Computed values

AgCuPdSn in Pm, no. 6; SevenNet-0 (machine-learned potential); V/N: 17 Å³ per atom
ilmenite-type potassium metaantimonate, sheared by +2.25% between the [0001] and [11-20] axes; GGA-PBE; average nearest-neighbor distance ⟨dNN⟩: 2.141 angstrom; minimum first-shell coordination distance d_min of Sb: 2.028 angstrom; longest Sb bond length in the first coordination shell: 2.051 angstrom